Simulation summary

Q: What does r2SCAN+SOC give for a (010) slab of ScAsTe in Pnma (thickness t = 9.7 Å)?
A: The work function φ is 4.61 eV.

Task: estimate the HSE06 hybrid DFT result for a sheet of In8Te2Se3S3 (remark: doubtful).
Answer: electron affinity 4.02 eV

Task: estimate the r2SCAN meta-GGA result for a neutral vacant O site ($\mathrm{Va_{O}}$) (site 4 of 4) in Sn$_6$GeO$_8$ in P6$_3$mc (30-atom simulation cell).
Answer: computed maximum gap around the Fermi energy 1.911 eV and computed energy gap between occupied and unoccupied states 1.911 eV

Task: estimate the GGA-PBEsol result for a (11$\bar{2}$0) slab of NaZrS$_2$ in R$\bar{3}$m (thickness t = 5.4 Å).
Answer: work function φ 3.60 eV

Task: estimate the PBEsol+U result for NiBiF$_5$ in C2/c (remark: not the ground state).
Answer: largest single-site spin moment (m$_{max}$) 1.767 μ_B

Task: estimate the GGA-PBEsol result for PrAsO4 in I41/a.
Answer: net magnetization 0.33 Bohr magnetons per atom

Q: What does PBEsol+D3(BJ) give for the (0001) surface of Mg3BN3 in P63/m (11.2 Å film)?
A: The electron affinity is 2.83 eV.

Q: What does r2SCAN meta-GGA give for a Mo dopant on a Nb site ($\mathrm{Mo_{Nb}}$) (site 3 of 3) in Ta$_7$Nb$_5$ in Cmmm (on 1 of 10 sublattice sites)?
A: The energy of substitution is -0.27 eV.